Simulation summary

We ran MGGAC on RbK₄CuO₂Se (P4/mmm) and found that its theoretical smallest direct gap is 1.664 eV.

When Ba₂ZrPbO₆ (Fm3̄m) (uniaxially strained by +1% along [111]) is calculated with r2SCAN, the theoretical smallest direct gap is 2.781 eV.

We ran TPSS on Sr₂AsBr (R3̄m) ((0001) plane strained biaxially by +3.6%, remaining dimensions unchanged) and found that its theoretical smallest direct gap is 1.480 eV.

We ran SOGGA on SrLaKSSe2 (Cmcm) and found that its theoretical smallest direct gap is 2.375 eV.

When AgCuAl₂Te₄ (I4̄) ((100) biaxial strain, ε = +1%) is calculated with GW (G0W0 from HSE06), the theoretical smallest direct gap is 2.256 eV.

We ran DD-r2SCANH on ZrSiO4 (I-4) (on the lattice of TiSiO4) and found that its theoretical smallest direct gap is 8.997 eV.

When MgHgS2 (C2/m) (on the lattice of MgHgSe2) is calculated with HSE06, the theoretical smallest direct gap is 2.763 eV.

When SiCN2 (Pmn21) (+1% biaxial strain in the (001) plane) is calculated with HSE06, the theoretical smallest direct gap is 3.480 eV.

When YBi₃O₄Se₂ (Amm2) ((001) biaxial strain, ε = -0.5%) is calculated with HSE12s, the theoretical smallest direct gap is 2.612 eV.

When monoclinic BaBiO3 (C2/m) is calculated with MS2 (remark: doubtful: the gap is so narrow that the bands may be crossed or inverted), the theoretical smallest direct gap is 1.141 eV.

We ran HSE06 on ordered Ga₀.₂Al₀.₈N (I4/m) (external pressure of 8 GPa) and found that its theoretical smallest direct gap is 5.529 eV.

We ran LDA on ZnPb₄Se₂Te₃ (I4̄m2) and found that its theoretical smallest direct gap is 0.467 eV.

When H₄SnNCl₃ (R3) (external pressure of 1.5 GPa) is calculated with HSE06+D3, the theoretical smallest direct gap is 2.252 eV.

We ran vdW-DF3-opt2 on Li₂HfWO₆ (R3̄) and found that its theoretical smallest direct gap is 3.090 eV.

When CsRbAuBr (F4̄3m) (using the CsRbAuI cell parameters) is calculated with r2SCAN0, the theoretical smallest direct gap is 4.788 eV.

We ran r2SCAN50 on ZnIn2SnAs4 (I-42m) and found that its theoretical smallest direct gap is 2.529 eV.

When GeH₄ (I4̄3m) is calculated with DD-RSH-CAM, the theoretical smallest direct gap is 10.15 eV.

When MoSeTe (R3m) ((0001) biaxial strain, ε = +3%) is calculated with HSE12, the theoretical smallest direct gap is 1.541 eV.

When LaHBrI (R3m) (external pressure of 1.5 GPa) is calculated with r2SCAN0, the theoretical smallest direct gap is 5.396 eV.

When In₅AlN₆ (Cmmm) is calculated with mTASK, the theoretical smallest direct gap is 1.984 eV.

We ran QSGW on beta-cristobalite AlPO4 (F-43m) and found that its theoretical smallest direct gap is 10.19 eV.

We ran LAK on MgHfN₂ (I4₁/amd) and found that its theoretical smallest direct gap is 1.538 eV.

We ran PBEsol on AlAsO4 (P3121) (-0.75% biaxial strain in the (0001) plane) and found that its theoretical smallest direct gap is 4.189 eV.

We ran TASK on SrO3 (Aea2) (+4.5% shear strain between [100] and [010]) and found that its theoretical smallest direct gap is 3.657 eV.

We ran PBEsol on BePb₂Zn₂Te₅ (R3m) (remark: doubtful: the gap is so narrow that the bands may be crossed or inverted) and found that its theoretical smallest direct gap is 0.745 eV.

We ran N12 on BaMg₂Sb₂O₈ (R3̄) and found that its theoretical smallest direct gap is 2.399 eV.

When LiSr₂AgO₄ (P4/mmm) is calculated with r2SCAN, the theoretical smallest direct gap is 1.090 eV.

We ran SCAN on Au₃N (Pm3̄m) and found that its theoretical smallest direct gap is 1.394 eV.

We ran HSE06 on ordered Hf₀.₂Zr₀.₈Se₂ (P3̄m1) (uniaxially strained by +2% along [112̄0]) and found that its theoretical smallest direct gap is 1.634 eV.

We ran DD-RSH-CAM on BaZnO₂ (Cmcm) and found that its theoretical smallest direct gap is 5.081 eV.

When Pb₃CdSSe₃ (Imm2) ((001) biaxial strain, ε = +0.5%) is calculated with HSE12, the theoretical smallest direct gap is 1.761 eV.

We ran HSEsol on NaBi2TaO6 (R3) (+1.5% biaxial strain in the (10-10) plane) and found that its theoretical smallest direct gap is 4.277 eV.